[TM] Ti3IrNi3Si5 (R3m), +2% (0001) biaxial strain: mean density of states in a window of roughly ±0.4 eV centred on E_F = 0.504 states/eV per atom
[DFT-PBEsol] PdTa2O6 (Cmmm): formation energy = -2.21 eV atom⁻¹
[DFT-PBEsol] Cu2HfP2 (P-3m1), -1% (0001) biaxial strain: cell volume per atom = 14.7 Å^3/atom
[rVV10] Zr4Te3SeH4I4 (R3m): hole conductivity effective mass (directional harmonic mean) = 0.710 m₀
[GW (G0W0@r²SCAN)] SnSi5N8 (Pm), [010], [001] shear strain component = +2.25%: computed energy gap = 5.08 eV
[DFT-r2SCAN] V8W (I4/mmm): lowest q = 0 optical phonon frequency ν_opt (minus sign if imaginary) = 131.2 1/cm
[DFT-HSE06] GdC2 (C2/m): formation energy = -0.26 eV atom⁻¹ [experimental value: GdC2 (I4/mmm): formation enthalpy = -101.2 kJ/mol (298 K, solid-state galvanic cell)]
[WC] hexagonal CsNiF3 (P63/mmc), spins ferromagnetic: computed energy gap = 1.42 eV
[PBEsol+DMFT] Fe4NiGa2 (R-3m), +0.75% (0001) biaxial strain: largest screened d-shell local moment in the paramagnetic phase = 2.003 Bohr magnetons, largest instantaneous d-shell magnetic moment = 2.435 Bohr magnetons
[TPSS] RuIrNi2Al4 (Pmm2), +0.75% biaxial strain in the (001) plane (remark: doubtful: the k-mesh, or the interpolation on it, may be too coarse): mean density of states in a window of roughly ±0.2 eV centred on E_F = 0.432 states/eV per atom
[DFT-HSE06] Ag2MgSiS4 (Pmn21): computed minimum vertical band gap = 2.843 eV
[v2-sregTM] Cs2NaMnH6 (P-3m1), -3% biaxial strain in the (0001) plane: total magnetic moment per atom = 0.20 μB per atom
[DFT-r2SCAN] Cr2NbWN4 (P3m1), +1.6% (0001) biaxial strain: mean density of states in a window of roughly ±0.2 eV centred on E_F = 0.386 states/eV per atom, average in-plane stress (tensile positive) = 7.739 GPa
[DFT (LDA)] BaYSe2Cl (P4/mmm): formation energy = -2.05 eV atom⁻¹
[DFT-r2SCAN] BaSn2O5 (C2/m): formation energy = -2.18 eV atom⁻¹
[DFT-r2SCAN] Cs2TlCl5 (I4mm), -0.75% uniaxial strain parallel to [110]: average electron effective mass = 0.69 m₀